Calculated properties

When CrNb₈Lu₇C₁₆ (P1̄, no. 2) is calculated with r²SCAN (remark: the magnetic order is undecided), the maximum on-site magnetic moment is 2.41 Bohr magnetons, the magnetisation μ0M is 0.00 T, the absolute value of the spin polarization at EF is 0.00 % and the ferromagnetic stabilization energy relative to the lowest competing magnetic order is -2 meV per magnetic atom.
When FePrSi₂ (Cmcm, no. 63) is calculated with r²SCAN (remark: 4f moments left out), the maximum on-site magnetic moment is 2.25 Bohr magnetons, the magnetisation μ0M is 0.00 T, the absolute value of the spin polarization at EF is 0.00 % and the ferromagnetic stabilization energy relative to the lowest competing magnetic order is -9 meV per magnetic atom.
When PdZrF6 (R-3) is calculated with r²SCAN, the maximum on-site magnetic moment is 1.47 Bohr magnetons, the magnetisation μ0M is 0.00 T and the ferromagnetic stabilization energy relative to the lowest competing magnetic order is -6 meV per magnetic atom.
When Cu4MnTe4 (C2/m) is calculated with r²SCAN (remark: the magnetic order is undecided), the maximum on-site magnetic moment is 4.32 Bohr magnetons, the magnetisation μ0M is 0.24 T, the absolute value of the spin polarization at EF is 22 % and the ferromagnetic stabilization energy relative to the lowest competing magnetic order is 6 meV per magnetic atom.
When WMnYRbO₆ (P2₁, no. 4) is calculated with r²SCAN+U+rVV10, the maximum on-site magnetic moment is 4.02 Bohr magnetons, the magnetisation μ0M is 0.00 T and the ferromagnetic stabilization energy relative to the lowest competing magnetic order is -5 meV per magnetic atom.
When perovskite VScO₃ is calculated with HSE06, the maximum on-site magnetic moment is 1.51 Bohr magnetons, the magnetisation μ0M is 0.00 T and the ferromagnetic stabilization energy relative to the lowest competing magnetic order is -2 meV per magnetic atom.
We ran r²SCAN on MnAl6 (Cmcm) and found that its maximum on-site magnetic moment is 1.63 Bohr magnetons, its magnetisation μ0M is 0.00 T and its absolute value of the spin polarization at EF is 0.00 %.
When WMnMg₂O₆ (R3, no. 146) is calculated with HSE06, the maximum on-site magnetic moment is 4.11 Bohr magnetons, the magnetisation μ0M is 0.00 T and the ferromagnetic stabilization energy relative to the lowest competing magnetic order is -6 meV per magnetic atom.